First-principles data

harmonic transition-state theory on RPBE//rev-vdW-DF2 gives the reaction Ru(Me-amd)2(CO)2* → Ru(CH3NC(CH2)NCH3)(Me-amd)(CO)2* + H* on Ru(10-11) (Me-amd: N,N'-dimethylacetamidinate) a log10 of the reaction probability per collision from the gas (300 °C) of -2.3.